First-principles data

α-Al2O3 in R-3c, vanadium (V, which isn't a vacancy) on Al's site, charge -1, spin 3/2, about C3 symmetry, nucleus: Al with 6 O at 1.88 to 1.96 Å, 2.63 Å from the atom with the most spin
functional: HSE
remark: the isotropic part lacks core polarization
principal ²⁷Al hyperfine value (smallest in size): -0.01 MHz
principal ²⁷Al hyperfine value (middle in size): -2.97 MHz
principal ²⁷Al hyperfine value (largest in size): -2.97 MHz

o-HfO₂ in Pca2₁, no. 29, Ti substituting for Hf (Ti_Hf), charge +2, spin 1, about C1 symmetry, nucleus: Hf with 7 O at 2.02 to 2.28 Å, 2.28 Å from the atom with the most spin
functional: PBEsol on HSE06 geometries
remark: a lower, rearranged state exists; the electron may be partly the host's own
net spin on the atom (in its Voronoi cell): -0.009 electrons

low quartz (SiO₂), Li-N pair (Liᵢ–N_O), charge -1, spin 1/2, about C1 symmetry, nucleus: Si with 4 O at 1.60 to 1.62 Å, 3.14 Å from the atom with the most spin
functional: HSE
remark: this charge is never the stable one
net spin on the atom (in its Voronoi cell): 0.007 electrons
net s spin on the atom (in its PAW sphere): 0.003 electrons
net p spin on the atom (in its PAW sphere): 0.003 electrons
net d spin on the atom (in its PAW sphere): 0.001 electrons

gaseous Mg(NMe2)2, name: bis(dimethylamido)magnesium
functional: binary-encounter-Bethe (BEB) theory on G0W0 levels//ωB97X-D3(BJ)
remark: this method missed its lab check
peak total electron-impact ionization cross section: 20.9 Å²

Si(001)-2×1 whose top layer is P, clean, neutral Sb atom on Si's site, simulation cell of area 2.36 nm²
functional: r2SCAN+rVV10
remark: a carrier lies partly on the slab's underside; a state is metallic, and so sensitive to the k-mesh
mean length of the Sb atom's bonds to the host (in the fourth atomic layer (between the dimer rows)): 2.59 Å
mean length of the Sb atom's bonds to the host (in the sixth atomic layer): 2.56 Å
mean length of the Sb atom's bonds to the host (in the ninth atomic layer): 2.56 Å

(100) slab in vacuum with 8 cation layers cleaved from bulk rock-salt ZnO (space group Fm-3m), 2×2 in-plane cell, uptake of 2 H₂O per face per 36 Å²
functional: PBEsol on r2SCAN+rVV10 geometries
remark: not checked against measurements; sensitive to the arrangement of H
magnitude of the difference between its faces' vacuum levels: 0.01 eV

rutile GeO2 in P42/mnm, N on O's site next to N on O's site, charge -1, C1 symmetry, local vibrational mode: the 2nd highest of 2, mainly a stretch of Ge-N
functional: r²SCAN
remark: its lab check passed, but had no case like this; may lie within the host's longitudinal optical band
harmonic wavenumber: 896 cm-1
harmonic wavenumber (¹⁵N in place of ¹⁴N at both of the defect's N): 876 cm-1
harmonic wavenumber (¹⁸O in place of ¹⁶O at a nearby O): 888 cm-1

gas-phase ligand-exchange reaction BBr(CH₂CH₃)₂ + Zn(C₂H₅)₂ → B(CH₂CH₃)₃ + Zn(C₂H₅)Br
functional: PBE0-D3(BJ)//ωB97X-D3(BJ)
remark: not checked against measurements
activation enthalpy at 298 K (from separated reactants, singlet path): -5.0 kJ/mol

tetragonal polymorph of HfO₂ (P42/nmc) with titanium replacing 6.25% of the host cations, in-plane lattice fixed to the polar phase's (001) plane at 0% biaxial strain, most stable orientation of this phase, one Hf₃₀Ti₂O₆₄ special quasirandom structure
functional: r2SCAN+rVV10
remark: this method missed its lab check; the tetragonal cell is distorted, and is tetragonal only on average
energy relative to the polar Pca21 film: 58.9 meV per formula unit

ordered Mg₀.₁₂₅Zn₀.₈₇₅Se in F-43m, no. 216, Be substituting for Zn (Be_Zn), site 24g of an ordered alloy, 4 Se neighbours, ⟨d⟩ = 2.46 Å
functional: HSE
only stable charge: 0.00 e

amorphous Ga-Zn-O with Ga:Zn = 5:1, O atom (neighbours Ga at 1.86 Å (which has 5 O), Ga at 1.87 Å (3 O), Ga at 1.87 Å (4 O); 2.99 Å from the defect) at an O vacancy with one H 2.3 Å away (charge 0; as H on metal; the missing O was bonded to 3 Ga; the metals nearest to the vacant site are Ga at 1.8 Å, Ga at 2.0 Å, Ga at 2.2 Å, Ga at 3.1 Å and Zn at 3.4 Å)
functional: LAK on r2SCAN geometries
remark: a learned potential made the glass; this form is never the stable one in HSE06
net s spin on the atom (in its PAW sphere): 0.006 electrons
net p spin on the atom (in its PAW sphere): 0.039 electrons

amorphous In-Ga-Zn oxide (In:Ga:Zn = 1:3:6), O atom (bonded to 2 Ga and 1 Zn; 3.45 Å from the defect) at an O vacancy (charge +2; the missing O was bonded to 1 In and 3 Zn; nearest metals Zn at 2.2 Å, Zn at 2.2 Å, Zn at 2.3 Å, In at 2.4 Å and Zn at 3.0 Å)
functional: r²SCAN
remark: such values missed their lab check; a learned potential made the glass; includes a lasting rearrangement of the glass; the sign means little, as η is near 1
quadrupole coupling C_Q of ¹⁷O: 5.34 MHz
field-gradient asymmetry η: 0.97

Sr-Zr co-doped wurtzite AlN with 8.33% Sr and 8.33% Zr on the cation sites, zero stress, single Al₄₀Sr₄Zr₄N₄₈ SQS, homogeneous polarization switching via the nonpolar h-BN-like phase
functional: r2SCAN+rVV10
remark: this method missed its lab check; real films switch at far lower fields
intrinsic coercive field from the path's steepest slope (forward): 33.8 MV/cm
intrinsic coercive field from the path's steepest slope (backward): 27.9 MV/cm

Mg on Hf's site near the interface of amorphous HfO2 on amorphous InGaZn4O7, 0.7 Å into the amorphous HfO2 from interface 1, at a site bonded to 5 O
functional: HSE
remark: one site in one model; involves a charge at which the stack's own anions bond to each other; this method missed its lab check
effective correlation energy U (charge 0): 0.65 eV

gas-phase dissociative electron attachment e⁻ + CoCp(chd) → Co(chd)⁻ + Cp, chd: 1,3-cyclohexadiene
functional: B2GP-PLYP-D3(BJ)//ωB97X-D3(BJ)
remark: not checked against measurements; the double hybrid and the other functionals disagree; a ground state's spin is unsure
thermochemical threshold energy at 0 K: 5.28 eV

In_As in the vicinity of the HfO₂/InAs(001) (In-terminated) interface, InAs side of interface 1 (upper cation-terminated (001) face, against HfO₂), 8.2 Å deep, coordinated by 4 In
functional: HSE
remark: one site in one model; this method missed its lab check
transition level above valence band of InAs (+1/0): 0.23 eV
transition level below conduction band of InAs (+1/0): 0.02 eV
transition level above valence band of amorphous HfO2 (+1/0): 2.79 eV
transition level below conduction band of amorphous HfO2 (+1/0): 2.77 eV